Simulation summary

monoclinic RaAgAuGeS₄ (P2₁) / HSE / hole Fermi surface complexity factor (HSE06): 1.1 / hole mass m_h along the lowest-mass direction with the HSE06 hybrid functional: 0.38 m_e / HSE06 hole effective mass along the heaviest direction: 0.87 m_e / smallest HSE06 direct gap between the top two valence bands near the band edge: 0.23 eV / assured N_v*K* for holes (HSE06): 1.1 / assured HSE06 hole DOS effective mass: 0.61 m_e